Relaxed structures from a DFT study of La on Al's site near the interface of amorphous Al2O3 on amorphous InGa3Zn2O8

They can include metastable forms and reference structures, such as a clean host or a free molecule. Learned potentials proposed many of the starting structures, and made any amorphous part.

A periodic cell (Al51Ga30In10LaO158Zn20, charge +1, net moment 1 μB), relaxed in r2SCAN:
270
Lattice="11 0 0 0 11 0 0 0 25.3497" pbc="T T T"
Ga 8.328 3.88 0.243
O 7.851 9.369 0.227
O 0.298 9.92 0.29
In 2.515 3.898 0.438
Zn 7.494 0.303 0.615
Zn 3.612 0.667 0.702
O 5.588 7.206 0.679
Ga 5.534 5.245 0.946
Ga 9.595 9.107 0.899
Ga 3.474 7.361 0.994
O 3.683 5.475 1.15
O 8.981 5.453 1.062
O 5.807 3.192 1.195
In 0.012 6.204 1.237
O 1.541 7.739 1.191
O 8.999 2.799 1.594
O 3.01 2.288 1.689
Zn 10.94 2.874 1.7
O 3.33 10.055 1.707
O 0.396 0.999 1.783
Zn 1.468 9.71 1.898
O 6.273 0.33 2.149
O 9.014 10.556 2.109
O 0.799 4.467 2.31
O 9.878 7.799 2.294
Ga 6.024 2.07 2.589
Zn 8.312 6.391 2.648
O 6.014 5.499 2.779
O 3.974 7.788 2.801
O 7.284 7.956 3.083
Ga 10.312 0.364 3.155
Zn 8.71 3.619 3.26
Ga 5.655 7.257 3.396
Ga 3.892 9.82 3.43
In 7.323 9.98 3.384
Ga 2.82 1.989 3.467
O 0.417 9.834 3.601
O 4.653 2.519 3.85
O 7.27 2.412 3.92
Zn 4.749 4.555 3.85
O 0.958 6.72 3.85
Ga 10.73 8.08 3.917
O 2.91 0.307 4.11
Ga 1.262 4.809 4.06
O 8.779 5.239 4.179
O 10.021 1.842 4.292
Zn 2.8 7.119 4.304
O 5.475 9.698 4.352
O 1.739 2.93 4.581
O 3.104 5.201 4.635
O 8.666 10.651 4.878
O 3.022 8.868 5.054
Zn 1.673 10.305 5.136
Ga 8.319 1.485 5.164
O 5.285 7.152 5.246
Ga 5.536 2.434 5.522
O 5.943 4.257 5.542
O 10.096 8.029 5.607
O 0.498 4.725 5.796
Zn 10.746 2.896 5.886
Ga 4.72 8.825 5.947
In 7.849 5.023 6.031
O 6.707 1.152 6.165
O 8.73 2.94 6.389
In 2.421 3.875 6.519
Zn 4.869 5.736 6.462
Zn 10.783 6.368 6.557
In 9.103 9.533 6.631
O 4.085 2.49 6.684
O 0.647 10.314 6.707
O 4.595 10.429 6.946
O 7.091 9.086 7.161
O 9.082 5.967 7.327
O 0.996 2.541 7.493
Ga 6.356 10.768 7.472
O 1.267 7.096 7.608
O 3.56 5.121 7.708
Zn 1.457 0.685 7.767
O 6.372 5.736 7.777
O 4.286 8.035 7.782
Ga 0.886 8.828 7.842
O 8.766 0.252 7.978
In 8.011 2.231 8.274
Ga 4.421 1.968 8.388
O 10.115 9.011 8.477
Zn 2.959 6.757 8.588
Ga 3.897 9.801 8.621
O 6.117 1.267 8.665
In 6.206 7.744 8.722
O 3.181 0.729 8.808
O 9.721 3.453 8.859
O 2.1 9.485 9.027
Zn 8.829 5.305 9.089
Ga 5.594 4.759 9.189
Ga 0.369 2.766 9.385
O 5.619 9.776 9.462
O 0.286 0.843 9.571
O 7.284 3.91 9.581
O 4.515 3.284 9.684
Ga 9.616 10.985 9.672
O 1.693 4.024 9.862
O 7.836 7.24 9.905
Ga 9.503 7.998 9.874
O 5.002 6.283 10.009
O 10.227 6.358 10.141
Zn 2.108 0.123 10.377
O 8.192 1.066 10.407
Zn 6.258 0.314 10.509
O 2.523 7.1 10.67
Ga 3.108 3.341 10.897
In 0.987 5.708 10.862
O 9.676 9.554 10.945
O 10.376 3.281 11
In 8.308 2.944 11.277
O 3.273 9.898 11.346
O 2.295 1.779 11.43
Ga 4.238 6.491 11.724
Zn 7.628 6.497 11.73
Ga 2.278 8.53 11.977
O 5.383 1.049 12.062
O 3.551 4.71 12.051
O 8.204 4.746 12.311
O 5.89 7.05 12.399
O 0.574 8.353 12.812
Ga 9.776 9.114 12.754
O 0.75 5.64 12.893
O 8.301 7.999 12.917
Zn 4.251 10.573 12.916
O 10.571 1.121 12.994
Ga 1.431 1.171 12.991
O 3.417 7.595 13.114
Ga 6.165 1.912 13.447
La 10.723 3.646 13.371
O 8.048 2.262 13.46
Ga 6.562 8.243 13.637
O 2.285 10.718 13.635
O 5.888 3.711 13.656
Zn 3.989 4.185 13.831
O 6.086 10.056 13.827
O 1.704 2.689 13.942
Al 7.598 4.275 13.92
Al 0.736 6.974 14.011
O 9.623 9.999 14.353
Ga 9.455 0.906 14.547
O 9.197 4.419 14.849
O 7.25 5.767 14.829
O 10.294 7.191 14.988
Al 3.679 7.544 14.97
O 5.462 1.432 15.146
O 4.134 5.753 15.085
O 1.977 6.814 15.219
O 5.734 7.687 15.238
O 3.513 9.29 15.322
Al 2.133 10.384 15.394
Al 6.324 10.875 15.406
O 3.276 3.499 15.621
Al 8.832 6.287 15.586
O 10.462 2.106 15.651
Al 9.985 8.859 15.708
O 7.983 0.434 15.819
Al 1.538 2.597 15.776
Al 5.75 5.892 15.821
O 0.791 4.292 15.879
Al 2.432 5.179 15.891
O 2.212 0.997 16.063
O 8.391 8.098 16.106
O 0.613 9.598 16.067
Al 4.765 2.755 16.245
Al 9.791 3.655 16.455
O 5.801 4.169 16.561
O 5.806 9.789 16.661
Al 6.762 8.229 16.818
O 8.107 2.912 16.998
O 8.976 5.266 17.082
O 4.006 7.555 17.093
Al 4.162 9.29 17.077
O 6.651 6.408 17.329
Al 7.992 1.229 17.465
Al 7.322 4.458 17.457
O 2.562 5.297 17.635
O 2.803 10.212 17.565
O 4.329 1.92 17.686
O 1.565 2.595 17.798
Al 1.055 9.605 17.848
Al 2.668 1.047 17.94
O 10.364 3.499 18.232
Al 2.831 6.933 18.219
O 1.431 7.96 18.313
O 10.277 9.121 18.33
O 6.599 0.639 18.36
O 9.446 0.849 18.408
Al 1.211 4.351 18.393
O 7.014 8.566 18.548
O 0.93 0.245 18.616
Al 10.981 1.845 18.594
O 0.16 5.766 18.64
Al 9.511 5.097 19.022
Al 7.314 6.852 19.045
Al 10.775 7.467 19.08
Al 5.185 1.537 19.227
O 7.558 4.76 19.183
O 9.04 6.869 19.275
O 4.682 9.342 19.426
Al 9.538 10.34 19.395
Al 6.444 10.009 19.522
O 3.382 0.934 19.68
O 3.506 6.778 19.813
O 1.944 4.275 20.11
O 6.022 2.847 20.193
O 6.004 6.433 20.165
O 0.527 1.934 20.294
O 8.055 10.303 20.276
Al 1.078 0.184 20.508
Al 4.923 7.84 20.54
O 5.658 0.396 20.611
Al 6.199 4.656 20.561
O 2.154 9.745 20.603
O 9.899 4.689 20.722
Al 3.847 10.466 20.659
O 0.253 7.475 20.788
O 10.515 10.394 20.831
Al 3.019 5.492 20.887
Al 1.404 3.038 21.277
O 6.321 8.793 21.282
O 4.444 4.579 21.41
Al 6.655 1.693 21.54
Al 0.156 5.8 21.621
Al 1.796 8.174 21.566
O 3.701 8.265 21.846
O 8.333 2.365 21.937
Al 7.693 9.667 21.89
O 1.918 6.279 22.009
Al 8.919 4.199 22.112
O 7.258 4.876 22.052
O 1.089 0.444 22.308
O 2.777 2.446 22.271
O 0.557 4.011 22.436
O 3.966 10.924 22.498
Al 10.698 10.229 22.625
Al 4.219 3.374 22.678
O 9.155 9.083 22.736
O 7.096 0.155 22.783
O 5.699 2.437 22.868
O 9.863 5.961 22.869
Al 2.566 0.832 23.069
O 0.899 8.876 23.06
Al 6.639 5.78 23.439
O 5.074 6.416 23.374
Al 8.726 1.696 23.543
Al 9.329 7.478 23.544
Al 4.274 7.926 23.454
Al 5.437 10.826 23.506
O 10.048 0.55 23.929
O 9.332 3.573 23.911
O 7.641 7.14 23.995
O 5.499 9.136 24.046
Al 0.094 3.994 24.089
O 4.107 3.489 24.441
O 2.973 8.048 24.629
O 2.173 0.574 24.731
Al 5.745 2.583 24.767
O 6.701 4.615 24.829
Al 1.146 8.42 24.788
O 5.193 0.841 24.931
O 7.569 1.959 24.875
O 0.977 5.193 25.003
O 10.347 7.732 24.982
Al 6.645 8.207 25.035
O 0.589 2.629 25.108
Al 0.471 0.775 25.261

A periodic cell (Al51Ga30In10LaO158Zn20, charge +2), relaxed in r2SCAN:
270
Lattice="11 0 0 0 11 0 0 0 25.3497" pbc="T T T"
Ga 8.313 3.899 0.248
O 7.84 9.377 0.22
O 0.289 9.926 0.286
In 2.505 3.908 0.444
Zn 7.477 0.309 0.602
O 5.569 7.207 0.647
Zn 3.598 0.688 0.706
Ga 5.524 5.248 0.937
Ga 9.586 9.115 0.895
Ga 3.473 7.368 0.969
O 8.975 5.468 1.065
O 5.806 3.207 1.191
O 3.675 5.483 1.151
In 0.009 6.216 1.236
O 1.542 7.748 1.177
O 8.978 2.822 1.606
O 3 2.302 1.695
Zn 10.92 2.879 1.709
O 3.314 10.069 1.697
O 0.384 1.006 1.792
Zn 1.455 9.71 1.895
O 6.271 0.351 2.149
O 9.009 10.567 2.097
O 0.794 4.47 2.306
O 9.877 7.809 2.294
Ga 6.033 2.09 2.588
Zn 8.312 6.409 2.65
O 6.024 5.512 2.762
O 3.98 7.804 2.775
O 7.281 7.978 3.051
Ga 10.297 0.369 3.161
Zn 8.685 3.673 3.256
Ga 5.66 7.271 3.372
Ga 3.897 9.838 3.408
In 7.324 9.998 3.37
Ga 2.822 2 3.472
O 0.405 9.835 3.603
O 4.654 2.541 3.843
Zn 4.761 4.576 3.842
O 0.957 6.729 3.831
O 7.27 2.448 3.928
Ga 10.722 8.079 3.923
Ga 1.264 4.824 4.048
O 2.92 0.318 4.113
O 8.772 5.275 4.206
O 10.028 1.864 4.294
Zn 2.803 7.126 4.252
O 5.476 9.705 4.332
O 1.738 2.936 4.596
O 3.107 5.212 4.622
O 8.68 10.679 4.853
O 3.017 8.864 5.033
Zn 1.675 10.298 5.11
Ga 8.332 1.52 5.164
O 5.3 7.156 5.22
Ga 5.542 2.462 5.511
O 5.942 4.283 5.545
O 10.104 8.021 5.626
O 0.514 4.751 5.791
Zn 10.743 2.938 5.857
Ga 4.715 8.822 5.909
O 6.715 1.174 6.138
In 7.848 5.045 6.063
O 8.751 2.962 6.422
In 2.437 3.899 6.492
Zn 4.861 5.76 6.455
Zn 10.788 6.37 6.585
In 9.145 9.581 6.607
O 4.088 2.51 6.675
O 0.662 10.306 6.696
O 4.615 10.428 6.904
O 7.147 9.132 7.186
O 9.136 5.867 7.401
Ga 6.365 10.799 7.41
O 0.972 2.596 7.53
Zn 1.477 0.719 7.689
O 3.54 5.148 7.71
O 1.228 7.082 7.717
O 4.311 8.035 7.731
O 6.373 5.771 7.76
O 8.858 0.314 7.923
Ga 0.9 8.84 7.854
In 8.041 2.247 8.291
Ga 4.432 1.977 8.379
O 10.118 9.033 8.484
O 6.124 1.261 8.646
Zn 2.993 6.806 8.586
Ga 3.922 9.802 8.569
O 3.181 0.724 8.732
In 6.227 7.766 8.705
O 2.153 9.444 9.02
Zn 8.856 5.208 9.145
Ga 5.588 4.786 9.172
Ga 0.358 2.681 9.367
O 9.65 3.307 9.396
O 0.352 0.77 9.504
O 5.59 9.745 9.473
O 4.45 3.334 9.634
O 7.232 3.899 9.578
Ga 9.649 10.94 9.62
Ga 9.506 7.973 9.848
O 7.836 7.244 9.912
O 4.989 6.319 9.987
O 1.486 3.952 10.154
O 10.201 6.334 10.228
Zn 2.144 0.093 10.31
O 8.177 0.944 10.391
Zn 6.275 0.268 10.483
O 2.579 7.178 10.736
Ga 3.12 3.376 10.917
In 1.035 5.855 10.884
O 9.721 9.525 10.928
In 8.416 2.83 11.226
O 2.538 1.717 11.402
O 3.296 9.933 11.363
O 10.494 2.228 11.592
Ga 4.274 6.541 11.725
Zn 7.709 6.465 11.714
O 5.444 1.019 12.062
O 3.601 4.744 12.06
Ga 2.316 8.611 12.092
O 8.358 4.652 12.263
O 5.963 6.96 12.424
O 10.742 1.149 12.577
Ga 9.792 9.125 12.726
Ga 1.663 1.158 12.914
O 0.773 5.691 12.918
O 8.346 7.987 12.934
O 0.588 8.375 12.852
Zn 4.354 10.521 12.882
O 3.522 7.673 13.151
Ga 6.234 1.858 13.448
O 8.125 2.021 13.459
La 10.833 3.702 13.461
O 6.023 3.679 13.608
Ga 6.598 8.196 13.649
O 2.246 10.633 13.65
Zn 4.147 4.237 13.812
O 6.107 10.018 13.848
O 1.758 2.615 13.939
Al 7.651 4.362 13.878
Al 0.753 7.009 14.054
O 9.68 10.124 14.286
Ga 9.204 0.934 14.646
O 7.292 5.839 14.784
O 9.17 4.366 14.851
O 10.301 7.223 15.016
Al 3.732 7.596 15.027
O 5.473 1.429 15.14
O 4.177 5.776 15.076
O 2.02 6.842 15.226
O 5.757 7.705 15.261
O 3.558 9.322 15.396
Al 2.16 10.373 15.439
Al 6.239 10.832 15.44
O 10.364 2.076 15.556
O 3.355 3.507 15.579
Al 8.834 6.342 15.632
Al 9.987 8.927 15.672
Al 1.683 2.615 15.77
O 0.875 4.269 15.777
Al 5.789 5.917 15.817
O 7.903 0.35 15.913
Al 2.488 5.194 15.857
O 2.268 1 16.066
O 8.398 8.164 16.094
O 0.601 9.622 16.08
Al 4.807 2.748 16.255
Al 9.702 3.583 16.448
O 5.832 4.185 16.522
O 5.782 9.777 16.727
Al 6.774 8.255 16.838
O 8.059 2.867 17.019
O 8.962 5.236 17.064
O 4.013 7.539 17.112
O 6.692 6.419 17.316
Al 4.171 9.279 17.268
Al 7.945 1.194 17.533
Al 7.315 4.445 17.471
O 2.568 5.274 17.609
O 2.765 10.212 17.586
O 4.335 1.939 17.701
O 1.572 2.6 17.772
Al 1.034 9.602 17.869
Al 2.663 1.045 17.951
O 10.351 3.474 18.185
Al 2.813 6.906 18.209
O 1.422 7.944 18.294
O 6.557 0.618 18.407
O 9.429 0.839 18.421
Al 1.226 4.341 18.389
O 10.276 9.118 18.362
O 0.911 0.258 18.614
Al 10.968 1.836 18.593
O 0.16 5.744 18.613
O 7.032 8.562 18.568
Al 9.515 5.078 19.016
Al 7.321 6.845 19.054
Al 10.776 7.451 19.069
O 7.556 4.745 19.186
Al 5.157 1.529 19.259
O 9.047 6.846 19.252
O 4.652 9.329 19.348
Al 9.525 10.332 19.418
Al 6.432 9.996 19.548
O 3.364 0.928 19.684
O 3.495 6.765 19.803
O 1.94 4.277 20.107
O 5.995 6.418 20.147
O 6.021 2.826 20.207
O 0.519 1.949 20.285
O 8.041 10.325 20.296
Al 1.064 0.196 20.512
Al 4.908 7.819 20.512
O 5.611 0.368 20.631
Al 6.188 4.64 20.568
O 2.13 9.746 20.585
O 9.904 4.675 20.712
Al 3.828 10.451 20.676
O 0.249 7.461 20.775
O 10.505 10.404 20.842
Al 3.015 5.489 20.893
O 6.298 8.806 21.222
Al 1.394 3.044 21.281
O 4.438 4.568 21.402
Al 6.649 1.672 21.561
Al 0.155 5.798 21.625
Al 1.776 8.181 21.559
O 3.699 8.303 21.809
O 8.327 2.366 21.948
Al 7.666 9.667 21.899
O 7.252 4.88 22.045
O 1.92 6.292 22.009
Al 8.913 4.207 22.108
O 1.076 0.459 22.306
O 2.767 2.454 22.272
O 0.556 4.025 22.44
O 3.934 10.924 22.513
Al 10.681 10.244 22.633
Al 4.21 3.375 22.683
O 9.136 9.088 22.733
O 7.057 0.147 22.777
O 5.685 2.434 22.873
O 9.847 5.967 22.852
O 0.882 8.884 23.05
Al 2.546 0.846 23.078
O 5.064 6.431 23.314
Al 6.625 5.789 23.427
Al 4.263 7.939 23.427
Al 9.318 7.483 23.54
Al 5.41 10.836 23.514
Al 8.746 1.735 23.561
O 10.042 0.561 23.935
O 9.329 3.588 23.913
O 7.627 7.148 23.981
O 5.494 9.138 24.021
Al 0.091 4.003 24.095
O 4.099 3.497 24.445
O 2.963 8.054 24.603
O 2.159 0.59 24.738
Al 5.739 2.589 24.768
O 6.691 4.628 24.818
Al 1.137 8.427 24.779
O 5.186 0.847 24.941
O 7.564 1.97 24.873
O 0.972 5.206 25.001
O 10.337 7.738 24.977
Al 6.637 8.216 25.025
O 0.574 2.639 25.116
Al 0.46 0.783 25.273

A periodic cell (Al51Ga30In10LaO158Zn20), relaxed in r2SCAN:
270
Lattice="11 0 0 0 11 0 0 0 25.3497" pbc="T T T"
Ga 8.364 3.866 0.202
O 7.879 9.375 0.235
O 0.309 9.914 0.288
In 2.516 3.897 0.441
Zn 7.592 0.335 0.689
Zn 3.617 0.67 0.709
O 5.609 7.19 0.714
Ga 9.614 9.098 0.903
Ga 5.54 5.231 0.957
Ga 3.466 7.349 1.023
O 8.986 5.439 1.072
O 5.786 3.186 1.202
O 3.687 5.467 1.162
In 0.012 6.189 1.241
O 1.537 7.732 1.208
O 9.004 2.785 1.575
O 3.01 2.291 1.696
Zn 10.944 2.869 1.703
O 3.342 10.06 1.716
O 0.404 0.992 1.77
Zn 1.481 9.719 1.899
O 6.284 0.324 2.139
O 9.026 10.559 2.118
O 0.805 4.464 2.318
O 9.881 7.798 2.294
Ga 6.005 2.057 2.588
Zn 8.313 6.408 2.633
O 6.011 5.486 2.792
O 3.965 7.793 2.815
O 7.273 7.965 3.065
Ga 10.336 0.365 3.155
Zn 8.688 3.637 3.222
Ga 5.65 7.249 3.378
Ga 3.889 9.826 3.447
In 7.324 9.982 3.399
Ga 2.814 1.998 3.476
O 0.431 9.835 3.599
O 7.27 2.409 3.887
O 4.652 2.504 3.863
Zn 4.744 4.543 3.862
O 0.976 6.731 3.86
Ga 10.742 8.084 3.91
O 2.891 0.314 4.104
Ga 1.282 4.816 4.069
O 8.77 5.249 4.149
O 10.035 1.836 4.27
Zn 2.809 7.139 4.363
O 5.479 9.747 4.357
O 1.748 2.948 4.589
O 3.115 5.218 4.646
O 8.655 10.661 4.894
Ga 8.317 1.5 5.129
O 3.049 8.899 5.072
O 5.293 7.183 5.229
Zn 1.677 10.318 5.159
Ga 5.519 2.426 5.548
O 5.931 4.25 5.545
O 10.064 8.037 5.575
O 0.502 4.737 5.795
Zn 10.729 2.913 5.88
In 7.83 5.051 5.995
Ga 4.775 8.867 5.965
O 6.733 1.195 6.218
O 8.73 2.972 6.301
Zn 4.849 5.77 6.429
Zn 10.787 6.394 6.532
In 2.394 3.882 6.573
In 9.069 9.516 6.637
O 4.062 2.49 6.692
O 0.627 10.338 6.708
O 4.625 10.471 6.959
O 7.041 9.065 7.104
O 9.082 5.98 7.278
O 0.942 2.549 7.48
O 1.319 7.122 7.498
Ga 6.388 10.761 7.568
O 3.582 5.141 7.697
O 6.353 5.799 7.733
Zn 1.405 0.708 7.801
O 4.271 8.068 7.793
Ga 0.885 8.828 7.816
O 8.647 0.195 8.059
In 7.967 2.262 8.16
Ga 4.416 1.964 8.393
O 10.11 8.939 8.416
Zn 2.934 6.752 8.617
Ga 3.887 9.826 8.612
O 6.124 1.311 8.7
In 6.189 7.76 8.72
O 3.162 0.734 8.807
O 9.592 3.298 8.946
Zn 8.844 5.255 8.997
O 2.081 9.491 9.016
Ga 5.567 4.793 9.134
Ga 0.318 2.826 9.411
O 5.654 9.841 9.43
O 7.254 3.99 9.511
O 0.252 0.875 9.607
Ga 9.564 0.054 9.745
O 4.53 3.298 9.661
O 1.769 4.036 9.688
Ga 9.489 7.984 9.837
O 7.801 7.297 9.923
O 4.953 6.303 9.984
O 10.192 6.328 10.081
Zn 2.088 0.112 10.377
Zn 6.307 0.392 10.531
O 8.221 1.126 10.543
O 2.41 7 10.64
Ga 3.095 3.352 10.828
In 0.875 5.534 10.889
O 9.692 9.546 10.914
In 8.632 3.112 11.035
O 10.727 3.507 11.163
O 3.248 9.842 11.316
O 2.348 1.776 11.406
Ga 4.235 6.433 11.716
Zn 7.644 6.459 11.708
Ga 2.241 8.444 11.884
O 3.543 4.67 12.044
O 5.382 1.029 12.086
O 8.25 4.71 12.303
O 5.897 6.993 12.391
Ga 9.775 9.115 12.729
O 0.577 8.379 12.83
Ga 1.438 1.226 12.944
O 0.766 5.672 12.933
O 8.316 7.976 12.9
Zn 4.231 10.573 12.86
O 10.59 1.163 12.993
O 3.407 7.558 13.055
Ga 6.227 1.906 13.424
La 10.782 3.666 13.481
O 8.086 2.253 13.603
O 5.899 3.695 13.645
Ga 6.573 8.212 13.607
O 2.284 10.764 13.583
Zn 3.97 4.095 13.818
O 6.101 10.023 13.813
Al 7.629 4.222 13.909
O 1.787 2.68 13.975
Al 0.738 7.001 14.03
O 9.608 10.021 14.319
Ga 9.422 0.955 14.515
O 7.257 5.751 14.796
O 9.197 4.433 14.902
Al 3.676 7.502 14.885
O 10.293 7.199 15.01
O 5.495 1.417 15.136
O 4.136 5.721 15.056
O 1.993 6.807 15.224
O 5.707 7.668 15.205
O 3.438 9.255 15.25
Al 2.073 10.387 15.299
Al 6.353 10.861 15.376
Al 8.83 6.266 15.588
O 10.465 2.096 15.685
O 3.312 3.478 15.667
Al 9.95 8.877 15.677
Al 1.597 2.577 15.813
Al 5.76 5.864 15.783
O 8.001 0.388 15.854
O 0.845 4.275 15.935
Al 2.472 5.176 15.907
O 2.224 0.946 16.08
O 8.361 8.101 16.085
O 0.598 9.604 16.052
Al 4.809 2.725 16.241
Al 9.779 3.63 16.49
O 5.823 4.154 16.553
O 5.781 9.789 16.626
Al 6.725 8.216 16.797
Al 4.127 9.28 16.915
O 8.109 2.893 17.043
O 8.976 5.259 17.111
O 4.046 7.563 17.099
O 6.65 6.4 17.308
Al 8.019 1.202 17.471
Al 7.324 4.454 17.469
O 2.855 10.171 17.617
O 4.359 1.889 17.683
O 2.598 5.311 17.654
O 1.6 2.567 17.812
Al 1.079 9.592 17.832
Al 2.701 1.004 17.95
O 10.385 3.48 18.246
Al 2.877 6.952 18.235
O 1.446 7.944 18.293
O 10.3 9.114 18.339
O 6.616 0.62 18.368
O 9.456 0.826 18.447
Al 1.229 4.348 18.369
O 7.001 8.574 18.524
O 0.961 0.225 18.624
Al 0.007 1.825 18.6
O 0.166 5.751 18.648
Al 9.514 5.096 19.036
Al 7.322 6.863 19.026
Al 10.798 7.457 19.071
Al 5.191 1.537 19.237
O 7.558 4.774 19.191
O 9.049 6.876 19.273
Al 9.545 10.303 19.414
Al 6.465 10.059 19.456
O 4.769 9.348 19.59
O 3.438 0.915 19.696
O 3.519 6.805 19.845
O 1.958 4.266 20.102
O 6.009 2.889 20.162
O 6.021 6.454 20.162
O 0.552 1.913 20.302
O 8.052 10.192 20.286
Al 1.083 0.164 20.523
O 5.747 0.437 20.646
Al 6.206 4.693 20.564
Al 4.968 7.846 20.641
O 2.171 9.735 20.621
O 9.889 4.674 20.735
Al 3.857 10.452 20.7
O 0.279 7.472 20.777
Al 3.021 5.494 20.881
O 10.516 10.391 20.85
Al 1.416 3.037 21.275
O 4.452 4.596 21.417
Al 6.643 1.782 21.499
O 6.334 8.68 21.532
Al 0.157 5.798 21.616
Al 1.818 8.152 21.581
O 8.323 2.343 21.945
O 3.692 8.252 21.905
Al 7.713 9.61 21.922
O 1.919 6.26 22.013
Al 8.925 4.178 22.145
O 7.261 4.872 22.062
O 1.114 0.42 22.322
O 2.793 2.44 22.267
O 0.567 4.005 22.434
O 4.005 10.925 22.511
Al 10.722 10.201 22.64
Al 4.221 3.389 22.683
O 9.189 9.062 22.753
O 7.194 0.137 22.866
O 5.708 2.452 22.863
O 9.88 5.991 22.851
Al 2.591 0.829 23.078
O 0.92 8.853 23.072
O 5.087 6.411 23.414
Al 8.564 1.435 23.475
Al 6.654 5.779 23.459
Al 4.298 7.928 23.501
Al 5.47 10.818 23.538
Al 9.339 7.468 23.566
O 10.033 0.502 23.915
O 9.333 3.658 23.913
O 7.659 7.126 24.044
Al 0.09 3.983 24.086
O 5.489 9.151 24.138
O 4.108 3.499 24.441
O 2.179 0.572 24.735
O 2.982 8.033 24.66
Al 5.752 2.598 24.775
O 6.7 4.59 24.834
Al 1.158 8.402 24.802
O 5.173 0.871 24.916
O 7.576 1.941 24.873
O 0.982 5.18 25.005
O 10.364 7.719 24.997
O 0.583 2.617 25.101
Al 6.663 8.206 25.078
Al 0.47 0.772 25.25
